monoclinic ZrO2 (space group P21/c), (F_{O} + Ca_{Zr}) complex, charge 0, spin 1/2, on the O site with 3 Zr at a mean 2.09 Å, about C1 symmetry, nucleus: Zr with 7 O at 2.05 to 2.30 Å, 4.03 Å from the atom with the most spin | r²SCAN on HSE06 geometries (remark: this charge is never the stable one; the isotropic part is numerically unsure by about 3 MHz; the isotropic part lacks core polarization; in a test radical the isotropic part was over 25% off the all-electron value) | ⁹¹Zr isotropic hyperfine coupling constant: -7.70 MHz